## Ga5Al3Se8 in No. 156, +3% biaxial strain parallel to (0001), zero out-of-plane strain
PBE+D3(BJ) results
mean distance to the nearest neighbour: 2.497 Å
shortest distance from Ga to its first shell of neighbours: 2.462 Å
longest distance from Ga to its first shell of neighbours: 2.518 Å

## InGaAl2N4 in P-42m, +1% biaxial strain in the (001) plane, other dimensions held
PBEsol results
mean distance to the nearest neighbour: 1.958 Å
shortest distance from Al to its first shell of neighbours: 1.926 Å
longest distance from Al to its first shell of neighbours: 1.926 Å

## Sb2AlAs3 in No. 156
PBEsol results
mean distance to the nearest neighbour: 2.576 Å
lattice constant a: 3.949 Å

## Hg2SSe in No. 156, +2.4% biaxial strain parallel to (0001), zero out-of-plane strain
PBE results
mean distance to the nearest neighbour: 2.666 Å
shortest distance from Hg to its first shell of neighbours: 2.619 Å
longest distance from Hg to its first shell of neighbours: 2.746 Å